GGA-PBEsol run on LaYRuCu, slab cut parallel to the (110) plane, ~7 Å thick, outermost Cu replaced by Au finished: mean distance to the nearest neighbour = 2.872 Å, height between the outermost atoms = 5.347 Å, distance from a replaced site to the nearest atom of the rest of the film = 2.968 Å
GGA-PBEsol run on TaCo6Al5 (010) (Cmmm, orthorhombic), 18.3 Å slab finished: mean distance to the nearest neighbour = 2.441 Å, distance between the film's outermost nuclei = 16.45 Å, shortest distance between two atoms = 2.384 Å
r²SCAN run on LaFeIrSi2 (100) (I-4m2, tetragonal), 12.2 Å slab (remark: doubtful) finished: mean distance to the nearest neighbour = 2.494 Å, distance between the film's outermost nuclei = 10.58 Å, shortest distance between two atoms = 2.321 Å
r²SCAN run on Sc2MnC2 (001) (C2/m, monoclinic), 10.8 Å slab finished: mean distance to the nearest neighbour = 1.960 Å, distance between the film's outermost nuclei = 9.460 Å, shortest distance between two atoms = 1.737 Å
r²SCAN run on YPtAu2 (I4/mmm), (100) surface, 4.1 Å film finished: mean distance to the nearest neighbour = 2.828 Å, distance between the film's outermost nuclei = 2.234 Å, shortest distance between two atoms = 2.750 Å
r²SCAN run on Ir2MnTe6 (010) (C2/m, monoclinic), 7.9 Å slab finished: mean distance to the nearest neighbour = 2.574 Å, distance between the film's outermost nuclei = 6.621 Å, shortest distance between two atoms = 2.490 Å
r²SCAN run on Ti5Rh4Pd (110) (P4/mmm, tetragonal), 8.2 Å slab finished: mean distance to the nearest neighbour = 2.571 Å, distance between the film's outermost nuclei = 6.927 Å, shortest distance between two atoms = 2.468 Å
GGA-PBEsol run on TiCo3 (100) (I4/mmm, tetragonal), 7.1 Å slab finished: mean distance to the nearest neighbour = 2.409 Å, distance between the film's outermost nuclei = 5.343 Å, shortest distance between two atoms = 2.388 Å
rVV10 run on MnSnS4 (P2/m, monoclinic), atomically thin sheet, thickness 1 layer finished: mean distance to the nearest neighbour = 2.427 Å, height between the outermost atoms = 2.862 Å, lattice constant a = 3.564 Å, lattice constant b = 6.224 Å
r²SCAN run on La2RhSn4 (Amm2), (110) surface, 4.8 Å film finished: mean distance to the nearest neighbour = 2.806 Å, distance between the film's outermost nuclei = 3.718 Å, shortest distance between two atoms = 2.494 Å
r²SCAN run on Ti6PtTe2 (10-10) (P-62m, hexagonal), 18.7 Å slab finished: mean distance to the nearest neighbour = 2.673 Å, distance between the film's outermost nuclei = 16.96 Å, shortest distance between two atoms = 2.453 Å
r²SCAN run on TaNi4Al5 (110) (P4/mmm, tetragonal), 6.0 Å slab finished: mean distance to the nearest neighbour = 2.468 Å, distance between the film's outermost nuclei = 4.228 Å, shortest distance between two atoms = 2.378 Å